First-principles data

monoclinic WReS₃Se (#8), 2D form, 3L by HSE06+D3(BJ) → calculated bandgap energy 0.0 eV
HfZr3In4N8 (I4mm) by HSE06 → calculated bandgap energy 0.0 eV
hexagonal ordered V₂Ge₀.₅Si₀.₅N (#187), (11-20) facet, film thickness 7.3 Å by HSE12s → calculated bandgap energy 0.0 eV
PtS2 (Fd-3m) by HSE06 → calculated bandgap energy 2.1 eV; vs lab value: PtS2 (P-3m1): band gap 0.95 eV